Simulation summary

- Ta₃NbS₇Se (space group P3m1), neutral S vacancy (site 7 of 7), 36-atom simulation cell, with respect to the elemental phases: PBE+D3(BJ) formation energy E_f 2.69 eV
- (112̄0)-oriented wurtzite AgBr surface (space group P6₃mc), 4.4 Å thick layer: r²SCAN (remark: doubtful: it includes the strain energy of another functional's geometry) specific surface energy 0.14 J/m2